Computed values

RuCr2V3 [P4/mmm], (101) slab, 8.3 Å film by PBEsol => calculated band gap 0.0 eV
AlZnTi2 [P4/mmm], (110) slab, 3.9 Å film by HSE06 => calculated band gap 0.0 eV
Mg2Ni3In [P63/mmc], (11-20) surface, 7.6 Å film by HSE06 => calculated band gap 0.0 eV
ThSrCl6 [R-3] by r2SCAN => calculated band gap 5.4 eV
Na3Ba3As2Bi, thin (10-10)-oriented layer, about 7 Å thick (on the ordered crystal's own axes) by HSE06 => calculated band gap 0.6 eV
Al6PtCoNb4 [P-3m1] by r2SCAN => calculated band gap 0.0 eV
SrH4N2 [I41/amd], (110) surface, 7.7 Å film by HSE06 => calculated band gap 3.7 eV
strontium tungstate (SrWO4) [Cmc2_1] by optB88-vdW => calculated band gap 2.3 eV